Computed values

We ran HSE03 on the Hf₂Ni₂Sn(101) surface (P4₂/mnm) (slab thickness = 9.7 Å) and found that its electronic DOS in a window of about ±0.2 eV centered on the Fermi energy is 0.464 states/eV per atom.
We ran MS-B86bl on ZrIn₃ (I4/mmm) and found that its electronic DOS in a window of about ±0.2 eV centered on the Fermi energy is 0.344 states/eV per atom and its mean Fermi speed is 6.614 10⁵ m/s.
When the Rh₂Ga₂Ge(101̄0) surface (P3̄m1) (slab thickness = 3.6 Å) is calculated with r2SCAN meta-GGA, the electronic DOS in a window of about ±0.2 eV centered on the Fermi energy is 0.647 states/eV per atom.
We ran HSE06 hybrid DFT on the Zr₂NbBi(110) surface (P4/mmm) (slab thickness = 7.8 Å) and found that its electronic DOS in a window of about ±0.2 eV centered on the Fermi energy is 0.883 states/eV per atom.